| formula | system | functional | remark | net number of Mo atoms deposited per unit area per cycle at 400 °C [atoms/nm²] |
|---|---|---|---|---|
| thermal ALD of molybdenum on Mo(110) (precursor MoHCp(CO)3, first co-reactant O3, second co-reactant H2) | doses: 10 Pa for 2 s then 100 Pa for 10 s then 100 Pa for 10 s, with 5 s purges | a mean-field microkinetic model on optB88-vdW//rev-vdW-DF2 (worse than guessing on published processes) | this model missed its lab check; the model has no sink for the precursor's carbon, so any that stays limits growth; saturation is unsure, as dense layers rebuild the surface; self-limited growth | 3.6 |